Computed values

PBEsol (partly with r2SCAN force constants) + T-matrix and Boltzmann transport predicts that Cr at the C position (CrC) in zinc blende carborundum (q = +2, spin moment 2 μB, Cr relaxed off-site into an interstitial-vacancy-like configuration, defect density 1e20 cm⁻³, T = 300 K, RTA without phonon-carrier scattering) (remark: the same calculation in r2SCAN missed its lab check on dopants that give free carriers; the defect's scattering is probably a little low; leaves out scattering by the defect's spin or reorientation; may not be converged in the phonon mesh; from a small supercell, whose images affect the defect strongly; the force constants are rough; sensitive to a small gap between the defect's levels) has a phonon frequency at 50% cumulative lattice thermal conductivity of 1.8 THz and a MFP at the 50% point of the phonon thermal conductivity accumulation function of 2200 nm.